First-principles data

With r2SCAN+rVV10, we obtain for tetragonal Co2Ga2IrNi3 (P-4m2) (biaxially strained by +1.5% in the (001) plane, cell otherwise fixed) a density of states within about 0.2 eV of the Fermi energy of 0.610 states/eV per atom, a spin polarization near the Fermi level of -50.70 % and a maximum spin magnetic moment on a single atom of 1.826 μ_B. With OFR2, we obtain for orthorhombic Pb3Pd (Pmmn) a density of states within about 0.2 eV of the Fermi energy of 0.447 states/eV per atom. Calculations on monoclinic Au2Ga2Ni3 (C2/m) (constrained to the Pd3Au2Ga2 lattice) with BEEF-vdW yield a density of states within about 0.2 eV of the Fermi energy of 0.647 states/eV per atom. With PBEsol, we obtain for orthorhombic FeIrNbNi (Pmmm) (-4.5% (001) biaxial strain) a density of states within about 0.2 eV of the Fermi energy of 0.808 states/eV per atom, a ⟨vF⟩ of 3.214 10⁵ m/s, a spin polarization near the Fermi level of -16.02 %, a maximum spin magnetic moment on a single atom of 1.172 μ_B, a MAE per atom (> 0 for easy axis) of 0.105 meV atom⁻¹ and a magnetocrystalline anisotropy energy per unit volume (positive values favor an easy axis) of 1.359 MJ/m³. Calculations on rhombohedral Se2V (R3m) with rev-vdW-DF2 yield a density of states within about 0.2 eV of the Fermi energy of 0.707 states/eV per atom, a spin polarization near the Fermi level of -20.47 % and a maximum spin magnetic moment on a single atom of 0.744 μ_B. With WC, we obtain for trigonal Co3PdPt2 (P3m1) a density of states within about 0.2 eV of the Fermi energy of 0.994 states/eV per atom, a spin polarization near the Fermi level of -61.14 % and a maximum spin magnetic moment on a single atom of 1.983 μ_B. With MS-PBEl, we obtain for cubic Bi2CdSn (Fm-3m) (under an applied pressure of 1.5 GPa) a density of states within about 0.2 eV of the Fermi energy of 0.556 states/eV per atom and a ⟨vF⟩ of 9.027 10⁵ m/s. Calculations on Hf4NbN4 (I4/m) with r2SCAN yield a density of states within about 0.2 eV of the Fermi energy of 0.297 states/eV per atom. Calculations on Mg2PdAl (P4/mmm) (-2.4% uniaxial strain along [100]) with LAK yield a density of states within about 0.2 eV of the Fermi energy of 0.319 states/eV per atom, a ⟨vF⟩ of 9.471 10⁵ m/s, a strain energy per atom of 0.784 meV atom⁻¹ and an axial stress under uniaxial loading (tensile positive) of -0.480 GPa. Calculations on monoclinic ReSnTe4 (P2/m) with r2SCAN+rVV10 yield a density of states within about 0.2 eV of the Fermi energy of 0.438 states/eV per atom. With WC, we obtain for orthorhombic CoCr (Pnma) a density of states within about 0.2 eV of the Fermi energy of 1.173 states/eV per atom. With PBEsol, we obtain for tetragonal Ag3Al3Co2 (P4/mmm) (under an applied pressure of 7.5 GPa) a density of states within about 0.2 eV of the Fermi energy of 0.458 states/eV per atom, a spin polarization near the Fermi level of 6.94 %, a maximum spin magnetic moment on a single atom of 0.427 μ_B, a MAE per atom (> 0 for easy axis) of -0.001 meV atom⁻¹, a magnetocrystalline anisotropy energy per unit volume (positive values favor an easy axis) of -0.017 MJ/m³ and an orbital moment m_orb of the most strongly magnetic element of 0.020 μ_B. Calculations on monoclinic Al3Au7 (C2/m) with HSE06 yield a density of states within about 0.2 eV of the Fermi energy of 0.197 states/eV per atom. With r2SCAN+D3(BJ)-ATM, we obtain for tetragonal Ca2LiO6Ru (I4/m) a density of states within about 0.2 eV of the Fermi energy of 0.317 states/eV per atom, a spin polarization near the Fermi level of 98.44 % and a maximum spin magnetic moment on a single atom of 0.627 μ_B. Calculations on NbAlMo6 (P4/mmm) with M11-L yield a density of states within about 0.2 eV of the Fermi energy of 0.856 states/eV per atom. With r2SCAN, we obtain for monoclinic NbPdTaTe6 (Cm) a density of states within about 0.2 eV of the Fermi energy of 0.272 states/eV per atom.